Computed values

With PBEsol, we obtain for a Cu-for-Fe substitution (next to 8 Fe) in D03 Fe3Ga (1 in 24) a unit-cell edge length a of 5.668 Å, a mean dopant–neighbour distance over the 8 closest atoms of 2.446 Å and a relative change in volume per atom of 0.060 %. With mBEEF, we obtain for an Y3ScAg2(101) slab in P4/mmm (17.0 Å film) (remark: doubtful: it includes the strain energy of another functional's geometry) a surface energy of 1.07 J/m^2. Calculations on a neutral Li vacancy in Li2HOCl in P4mm (40-atom cell, from the pure elements) with r2SCAN+D3(BJ) yield a formation enthalpy of 5.20 eV. Calculations on a Sc3RhNi2(110) slab in P4/mmm (4.4 Å film) with HSE06 yield an electron work function of 3.37 eV. With r2SCAN+D3(BJ), we obtain for a Mg-for-Bi substitution in HBiSe2O6 in Cmc21 (1 in 4) a M_tot per cell of 1 μ_B and a highest spin moment of any atom of 0.194 μ_B. With PBEsol, we obtain for a (100) film of Ag8Cu (about 9 Å thick ({731} on the underlying cubic axes), with Pd for the outermost Ag) a mean density of states in a window of roughly ±0.2 eV centred on EF of 0.336 states/eV per atom. Calculations on matlockite-type gadolinium oxychloride with HSE06 yield a calculated maximum bandgap in the neighbourhood of the Fermi energy of 6.148 eV, a calculated energy separation between the highest filled and lowest empty states of 6.148 eV and a highest spin moment of any atom of 6.935 μ_B. Calculations on a CsIF(110) slab in I4/mmm (9.3 Å film) with PBEsol yield an ionisation energy of 5.19 eV. Calculations on MgCd3Zn2Te4S2 in Cm with r²SCAN yield a mh* (harmonic average over directions) of 0.358 m_e and a MgCd3Zn2S6–MgCd3Zn2Te6 mixing energy (Cm endmembers as reference) of 34.63 meV per atom. With HSE06, we obtain for a Ti2W2C3(001) slab in C2/m (15.4 Å film) a calculated band gap of 0.00 eV. Calculations on the (001) surface of BaCuSn2 in Cmcm (9.2 Å film) with r²SCAN yield a mean density of states in a window of roughly ±0.2 eV centred on EF of 0.524 states/eV per atom. With LDA, we obtain for SnSi6C in Cm (remark: doubtful: it includes the strain energy of another functional's geometry) a formation energy per atom of 0.22 eV atom⁻¹.